Crystal, Symmetry, Method, Result
IrPd3Cu4, P4/mmm, r2SCAN-L, density of states within about 0.2 eV of the Fermi energy 0.939 states/eV per atom
InCuPdTi, F-43m, DFT (LDA), density of states within about 0.2 eV of the Fermi energy 0.486 states/eV per atom; average Fermi velocity 3.355 10⁵ m/s
GaInNSb, R3m, DFT (LDA), density of states within about 0.2 eV of the Fermi energy 0.379 states/eV per atom
GaZnLa, P4/nmm, DFT-HSE06, density of states within about 0.2 eV of the Fermi energy 0.584 states/eV per atom; isotropic shear modulus μ (Hill approximation) 34.97 GPa; E_Hill 85.33 GPa; elastic constant C11 103.3 GPa; elastic constant C12 19.73 GPa; elastic constant C13 31.40 GPa